Simulation summary

We ran LDA on tetragonal germania in P41212, No. 92 (at 6 GPa) and found that its enthalpy relative to the P6222 phase is -193.5 meV/atom.